Crystal	Case	Functional	Remark	Number of contacts per unit area between film H and electrode Mo atoms [per nm²]	Minimum H(film)–Mo(electrode) interatomic distance d_min [Å]	Average length of interfacial contacts between H atoms of the film and Mo atoms of the electrode [Å]	Number of contacts per unit area between film O and electrode Mo atoms [per nm²]	Minimum O(film)–Mo(electrode) interatomic distance d_min [Å]	Average length of interfacial contacts between O atoms of the film and Mo atoms of the electrode [Å]
MFM capacitor at V = 0 (film: Pca21 ZrO₂ (001), both electrodes: Mo (110))	8 cation planes thick, bcc Mo strained to fit the film, abrupt single-domain model, polarization counted from cubic fluorite, with 1/2 O added and 1/2 H added for each outermost cation at its top interface, polarized away from the top interface, at the interface that the polarization points away from	r2SCAN+rVV10	not checked against measurements	7.5	1.80	1.90	27.5	2.06	2.18